- Mg/Ta-substituted TiO2 with the α-PbO2 crystal structure (1 Ti-site Mg and 2 Ti-site Ta per 8 f.u.), lowest in energy of the arrangements tried, cell shape and volume relaxed, space group P1: r2SCAN+rVV10 (remark: not checked against measurements; the α-PbO2-type cell's phonons weren't tested) average bond length d_av of Ta 1.968 angstrom, effective coordination number of Ta 5.6, average bond length d_av of Ti 1.940 angstrom, effective coordination number of Ti 5.5, average bond length d_av of Mg 2.055 angstrom, effective coordination number of Mg 5.9
- β-Si3N4 [P63/m], Cr on Si's site, charge 0, spin 1, about Cs symmetry, nucleus: N with 2 Si at 1.73 Å and 1 Cr at 1.83 Å, 1.83 Å from the atom with the most spin: DD-PBE0 on HSE06 geometries ¹⁴N Fermi contact hyperfine constant -5.73 MHz, nitrogen-14 anisotropic hyperfine parameter (A∥ − a)/2 -0.56 MHz, quadrupolar coupling constant C_Q for nitrogen-14 -1.59 MHz, atomic spin population (Voronoi partitioning) 0.011 electrons
- Ge(100)-(2×1), with one H on each dimer atom, reaction Ge-H* + MoO2Cl2 → Ge-Cl* + MoHO2Cl (ligand's swap with surface hydrogen), 1.28 nm² cell: r2SCAN+rVV10 zero-point energy correction to the activation energy from the adsorbed state -0.02 eV, change in the transition-state energy on including ZPE, versus separated reactants 0.00 eV, ΔZPE_ads before reaction 0.02 eV, ZPE correction to the reaction energy, separated reactants → separated products -0.02 eV
- interstitial hydrogen in amorphous gallium zinc oxide (Ga:Zn = 1:5), site mean: DFT-HSE06 (remark: a learned potential made the glass; not checked against measurements; some of its traps are shallow in r2SCAN, and may ionise in a larger cell) formation energy difference ΔE_f (OH adjacent to two trapped electrons − hydride, q = -1) -0.06 eV
- gaseous HfEt2: PBE0-D3(BJ) molecular dipole 0.39 D, orbital energy of the HOMO -4.70 eV, calculated HOMO–LUMO gap 3.36 eV, zero-point vibrational energy 327.6 kJ mol⁻¹, S°_298 407 J/(mol K), harmonic wavenumber of the strongest infrared band 3033 cm^-1
- rhombohedral YOF [R-3m], Ta on Y's site: DFT-HSE06 (remark: the carriers may be the host's own; a charge may not be stable; a further charge may be stable) minimum stable charge state -3 e
- free-standing graphene with a six-atom hole (one ring) whose 6 rim atoms are replaced by O, 2D periodic supercell with 66 atoms: r2SCAN+rVV10 work function 4.06 eV
- half-monolayer (2×1) phase of O in triply coordinated sites on Mo(110), C atom (bonded to O and Ru) of intact adsorbed tricarbonyl(1,3-cyclohexadiene)ruthenium, θ = 0.89 nm⁻²: PBEsol ΔSCF on r2SCAN+rVV10 geometries (remark: not checked against measurements; at best metastable, as a reacted form is lower) core-level C 1s binding-energy shift (relative to C bonded to O and Ru in gaseous Ru(chd)(CO)3, after adding the adsorbate-free surface's work function) -1.44 eV
- a-Si:H (10% H, H12Si108 cell), one triplet O2 molecule, most stable site in a single supercell, center 2.8 Å from the nearest unperturbed host atom, shortest guest–host distance d(O–Si) = 2.49 Å: r2SCAN on r2SCAN+rVV10 geometries (remark: not checked against measurements; a learned potential made the glass; the search can miss sites where the gas takes an electron or reacts; for the intact gas, which may also react with the glass; the gas is partly an ion, which semilocal DFT favours; some of the gas's spin passes to the glass) gas insertion energy E_ins (w.r.t. the free gas, negative for binding) 0.32 eV
- orthorhombic SrCa2In2Ge [Cmcm], r2SCAN-optimized geometry with lattice parameters a < b < c: PBEsol + Boltzmann transport with a constant mean free path (remark: the same calculation in r2SCAN missed its lab check; so anisotropic that a polycrystal's value can lie far from the mean) ordinary Hall coefficient R_0 at 295 K in a weak field parallel to a (negative for electron-like carriers) 39.3 ×10⁻¹⁰ m³/C, low-field Hall coefficient R_0 for H ∥ b at T = 295 K -3.24 ×10⁻¹⁰ m³/C, ordinary part of the weak-field Hall coefficient at 295 K for H//c (R_H < 0 if electron-like) -6.33 ×10⁻¹⁰ m³/C, direction-averaged ordinary low-field Hall coefficient R_H at 295 K (negative for electrons) 9.89 ×10⁻¹⁰ m³/C
- gaseous Mo(NtBu)2Cl⁻, singlet, anion of: bis(tert-butylimido)chloromolybdenum: r2SCAN-D4//ωB97X-D3(BJ) singlet-to-triplet electronic energy change 0.14 eV
- adlayer of CN on Al-terminated γ-TiAl(110), A = 1.37 nm²: rev-vdW-DF2 (remark: the surface itself rearranges) work function at a coverage of 4.4 per nm² 4.17 eV, average QTAIM (Bader) charge per adsorbate at 4.4 nm⁻² -2.77 e, work function at a coverage of 8.8 per nm² 4.83 eV
- gas-phase reaction SiH3OCH(CH2N(CH3)2)(CH3) → CH3N(CH3)CH2C(CH3)O + SiH4: PBE0-D3(BJ) ν‡ (magnitude of the imaginary frequency) 538 cm^-1, breaking C-H bond distance at the TS 1.632 angstrom, breaking Si-O bond distance at the TS 2.34 angstrom, d_TS(Si-H), forming bond 1.632 angstrom
- the gas-phase dissociative ionization e⁻ + WClBr2 → WClBr⁺ + Br + 2 e⁻: B2GP-PLYP-D3(BJ)//ωB97X-D3(BJ) (remark: not checked against measurements) thermodynamic threshold (T = 0 K) 11.75 eV
- Ga(OH)2(H2O)-AsH2 + H2O2 reaction in water (Ga–As bond oxidation, cluster model of GaAs), 2 additional explicit water molecules, 1 M etchant, stepwise oxidation: ωB97M-V/SMD//B3LYP-D4 (remark: this method missed its lab check; includes the metal's uptake of water; the metal may hold too few waters) G(reactant complex) − G(separated reactants) at 25 °C 0.8 kJ mol⁻¹, Gibbs energy of the intermediate relative to the separated reactants (with the bond whole and no new group other than water on the metal after the oxidant has split, 25 °C) -278.0 kJ/mol, Gibbs energy of the second transition state relative to the separated reactants (Ga-O forms and Ga-As breaks, 25 °C) -265.5 kJ/mol, relative Gibbs energy of the post-reaction complex (25 °C, separated reactants as zero) -315.7 kJ mol⁻¹
- a 3-atom Ti cluster on bare RuO2(110), lowest form found, including any reaction with the surface: DFT-PBEsol (remark: it reacts with the surface, and a lower structure may well be missing; the slab's magnetism may be an artefact) shortest Ti-Ti internuclear distance in the cluster 3.08 angstrom, d_min to surface O 1.85 angstrom, Bader charge transfer from the cluster to the support (positive when the cluster loses electrons) 5.71 e, Hirshfeld net spin population N↑ − N↓ of the cluster 0.0 μB, adhesion energy of the cluster to the support, without cluster relaxation energy (positive = attractive) 24.75 eV
- tetragonal TaP [I41md], self-supporting film (orientation (001), thickness 1.71 nm), 12 atomic planes, top and bottom surfaces differ, upper one terminated by Ta: RPBE on rescaled r2SCAN geometries (remark: functionals differ widely on its moments) largest atomic moment, m_max 0.49 μB, lowest signed atom-resolved magnetic moment (positive along the largest moment) -0.02 μB, signed sum of atomic magnetic moments in the 12-atom cell 0.49 μB
- cubic RuAl [Pm-3m], self-supporting film (orientation (111), thickness 1.12 nm), 13 atomic layers, Al-terminated on both sides, ordered Cl adlayer of 6.5 atoms/nm² on the top surface, T = 300 K, transport along [1-21]: RPBE on rescaled r2SCAN geometries (remark: not checked against measurements) width-normalised Sharvin conductance G_Sh/W 11.7 G₀/nm, Sharvin conductance per unit area 0.800 ×10¹⁵ S/m², ballistic conductance per unit area normalised by its bulk value 0.601, (σ/τ)/(σ/τ)_bulk at equal constant τ 0.322, ballistic conductance normalised by that of the bare film for the same transport direction 1.12
- 3C-SiC, P at an interstitial site (P_i): DFT-HSE06 (remark: a lower state may be missing; a charge may not be stable; this method missed its lab check) (2+/+) defect level above the top of the valence band 1.21 eV, (2+/+) defect level below the bottom of the conduction band 1.02 eV
- amorphous In-Ga-Zn-O (In:Ga:Zn = 5:1:6), O atom (bonded to 1 In and 3 Zn; 3.45 Å from the defect) at an O vacancy (charge 0; the missing O was bonded to 2 In, 1 Ga and 1 Zn; nearest metals Ga at 1.6 Å, In at 1.8 Å, Zn at 2.3 Å, In at 2.7 Å and In at 3.5 Å): DFT-r2SCAN (remark: not checked against measurements; a learned potential made the glass; with the core hole its sign may differ) initial-state oxygen 1s core-electron binding energy minus its mean value in the film without defects 0.01 eV, initial-state chemical shift of the O 1s XPS binding energy from the same atom's defect-free value 0.19 eV
- Mo vacancy–H adatom complex in freestanding monolayer 2H-MoS2: r2SCAN+rVV10 q at E_F = E_VBM + E_g/2 0.00 e
- AlCl3 on AlN(10-10) with every top Al capped by one NH2 and every top N capped by one H, non-dissociative adsorption, θ = 1.08 nm⁻²: r2SCAN+rVV10 (remark: not checked against measurements) adsorption energy referenced to half a gas-phase Al2Cl6 molecule -1.76 eV
- hydroxylated (-111) surface of monoclinic ZrO2 with 4.5 bridging OH groups per nm², N atom (in C9H24N3Zr; bonded to 2 C and Zr, and to Zr of the surface; one of 2 alike) of the adsorbed product of the step O-H* + Zr(NEtMe)4 → O-Zr(NEtMe)3* + HNEtMe, θ = 0.75 nm⁻²: r2SCAN ΔSCF on r2SCAN+rVV10 geometries (remark: its lab check passed, but had no case like this; the product may have lower forms) N 1s core-level binding energy (CLBE, from the surface's pre-adsorption vacuum level, aligned to one measured peak) 402.46 eV
- Co in place of Al at the Σ = 5 (310) symmetric tilt grain boundary (tilt axis [001]) in θ-CuAl2, substituted for the most compressed Al atom, one solute atom per 0.91 nm² of grain boundary: DFT-r2SCAN (remark: not checked against measurements) energy change on moving the solute from a substitutional site in bulk CuAl2 to the segregation site -0.83 eV